| Formula | Space group | Case | Method | Remark | Result |
|---|---|---|---|---|---|
| amorphous In-Ga-Zn oxide (In:Ga:Zn = 1:3:2) | - | O atom (bonded to 1 In, 1 Ga and 1 Zn; 2.73 Å from the defect) at an O vacancy with one H 2.1 Å away (charge -1; as H on metal; the missing O was bonded to 1 In, 1 Ga and 1 Zn; the metals nearest to the vacant site are Zn at 1.5 Å, Ga at 1.6 Å, In at 2.4 Å, Ga at 3.1 Å and Zn at 3.3 Å) | LAK on r2SCAN geometries | such values missed their lab check; a learned potential made the glass; the structure isn't a minimum in HSE06; metals trap two of the electrons, and in HSE06 such forms are almost never as stable as charge +1 | C_Q(¹⁷O) 3.67 MHz |
| C_N in an amorphous HfO2/amorphous SiO2 stack between TiN(001) electrodes with 1.7 excess O per nm² | - | in the electrode's outer plane at interface 1 (with the amorphous HfO2), at a site bonded to 5 Ti, 8.6×10¹³ per cm² | r²SCAN | one site in one model; only its sign was checked against measurements | ΔSBH for electrons (positive = increase in effective work function) -0.01 eV |
| a-SiO2 with 4.1 surface OH sites per nm² | - | band of the Si-O stretch of OH bonded to Si (mixed with the bend of OH bonded to Si; motion of the slab's own bonds; the higher in wavenumber of 2 such; one mode per cell) at the reacting site before the step O-H* + O-SiCl3* → (O)2SiCl2* + HCl (earlier: SiCl4 binds at O-H and loses Cl as HCl), in-plane cell area of 1.5 nm² | rev-vdW-DF2 | such values missed their lab check in r2SCAN+rVV10; one small patch, and a learned potential made the glass | wave number (harmonic) 1014 cm⁻¹ |
| gaseous InMe2Et | - | name: ethyldimethylindium | G0W0@ωB97X-D3(BJ)//ωB97X-D3(BJ) | not checked against measurements | binding energy of occupied level 8, counted from the highest, with levels of like energy grouped 19.7 eV; binding energy of occupied level 9, counted from the highest, with levels of like energy grouped 21.4 eV; binding energy of occupied level 10, counted from the highest, with levels of like energy grouped 23.2 eV; binding energy of occupied level 11, counted from the highest, with levels of like energy grouped 23.7 eV; binding energy of occupied level 12, counted from the highest, with levels of like energy grouped 23.8 eV; binding energy of occupied level 13, counted from the highest, with levels of like energy grouped 24.0 eV |
| reaction Ir(hfac)(CO)2(g) + 7/4 O2(g) → Ir(s) + CF3CHO(g) + 3/2 CF2O(g) + 3/2 CO2(g) + 2 CO(g) | - | hfac: hexafluoroacetylacetonate | rev-vdW-DF2 | this method missed its lab check, putting depositions too far uphill | ΔE_rxn (electronic) -5.24 eV; Gibbs reaction energy at 200 °C, all gases at 1 bar each -7.95 eV; Gibbs reaction energy at 300 °C, all gases at 1 bar each -8.47 eV; Gibbs reaction energy at 400 °C, all gases at 1 bar each -8.99 eV |
| baddeleyite-type HfO2 | - | substitutional zirconium impurity at the hafnium site neighboring a substitutional silicon impurity at the hafnium site, charge -1, spin 1/2, about C1 symmetry, nucleus: O with 1 Si at 1.67 Å and 2 Hf at 2.11 to 2.19 Å, 1.67 Å from the atom with the most spin | HSE | - | oxygen-17 hyperfine interaction tensor eigenvalue closest to zero -54.5 MHz; ¹⁷O A-tensor eigenvalue of intermediate magnitude -55.9 MHz; largest-magnitude principal value of the ¹⁷O hyperfine tensor -81.2 MHz; core-polarisation term of the isotropic ¹⁷O HFCC 5.45 MHz |
| amorphous oxide of Ga and Zn in the atomic ratio 1:2 | - | Zn atom (bonded to 3 O; to 4 O without the defect; 2.28 Å from the defect) at an O vacancy holding two H (charge 0; as two H on metals; the missing O was bonded to 4 Zn; nearest metals Zn at 1.6 Å, Zn at 1.8 Å, Zn at 2.3 Å, Zn at 2.6 Å and Zn at 3.4 Å) | LAK on r2SCAN geometries | such values missed their lab check; a learned potential made the glass | C_Q(⁶⁷Zn) 46.2 MHz |
| NiAl | Pm-3m | N at a vacancy of Ni near Ni on Al's site | r²SCAN | - | displacement of the N atom from the nearest ideal Ni lattice site 1.25 angstrom |